Calculated properties

formula & space group & system & theory & result \\
\hline
Au$_{2}$MoO$_{4}$ & I4$_{1}$/amd & - & PBE & average volume per atom 21 Å^3/atom \\
Fe$_{3}$SbAs$_{2}$O$_{12}$ & I4$_{1}$md & transition: Néel & r2SCAN+U fit to orders, Monte Carlo & T_N from exchange constants fitted to spin-configuration energies 138 K \\